- Ni2Pt5Co2Fe(110) surface (No. 10), 9.2 Å film: hybrid DFT (HSE06) density of states within about 0.2 eV of the Fermi level 0.267 states/eV per atom, spin polarisation near the Fermi level -6.27 %, largest spin moment on one atom 3.597 μB
- NaAcPb2Se4 (I-4m2): DFT-PBEsol volume 29 Å³ per atom
- CrMo3(110) surface (No. 123), 8.7 Å film: DFT (r2SCAN) work function 4.6 eV
- Pt2Sn3 (P63/mmc): rev-vdW-DF2 density of states within about 0.4 eV of the Fermi level 0.349 states/eV per atom
- V2ZrCaO8 (No. 119): DFT-PBEsol theoretical band gap 2.5 eV
- W3RuIr2 (P4/mmm), (101) surface, 8.0 Å film: r2SCAN+SOC density of states within about 0.2 eV of the Fermi level 0.896 states/eV per atom
- Bi2Sb2S3Se3 (No. 26): r2SCAN+D3(BJ) electron effective mass 0.43 electron masses
- Au3Cu5 (Cmmm): DFT-PBEsol density of states within about 0.4 eV of the Fermi level 0.277 states/eV per atom
- Cu2Rh (No. 164), Fe(Rh), 1 in 9: rev-vdW-DF2 density of states within about 0.4 eV of the Fermi level 0.738 states/eV per atom, largest spin moment on one atom 2.669 μB
- CuGa5Te8 (C2), Sb substituting for Te (site 1 of 4), 1 in 24: DFT (LDA) (remark: doubtful: it includes the strain energy of another functional's geometry) substitution energy 0.6 eV
- MgIrZn2O6 (R3): DFT-PBEsol density of states within about 0.4 eV of the Fermi level 0.538 states/eV per atom
- MnPdLaGe2 (No. 119): LDA+SOC magnetic moment 0.7 μB per atom
- Ga2Sc5N7(100) surface (No. 12), 9.8 Å film: hybrid DFT (HSE06) mean distance to the nearest neighbour 2.046 Å, distance between the film's outermost nuclei 10.10 Å, shortest distance between two atoms 1.948 Å
- Ta2Te3, Se(Te) (site 1 of 3) in a sheet, 1 in 18: TM work function 4.3 eV
- titanium monosilicide(100) surface (No. 65), 12.6 Å film: DFT-PBEsol surface energy 1.7 J/m²
- Y5CuGa4 (P4/mmm), (110) surface, 4.9 Å film: DFT-PBEsol surface energy 1.1 J/m²